trigonal ordered In$_{0.5}$Ga$_{0.5}$As$_{0.75}$Sb$_{0.25}$ (space group P3m1), neutral As on the Ga site (next to 4 As), 32-site supercell
functional: HSE
remark: doubtful: the step to a band edge, which was taken from another method's bands, may not hold here
calculated highest occupied to lowest unoccupied eigenvalue gap: 0.000 eV

monoclinic SnGe$_{2}$Te$_{3}$(010) surface (space group Cm), 8.6 Å thick layer
functional: DFT-LDA
CBM depth below vacuum: 4.3 eV

orthorhombic ordered Zr$_{0.5}$Ti$_{0.5}$Si$_{2}$(110) surface (space group F222), 6.4 Å thick layer
functional: WC
workfunction: 3.8 eV

SnPbBr$_{4}$, nanosheet
functional: HSEsol
ionization potential (IP): 7.2 eV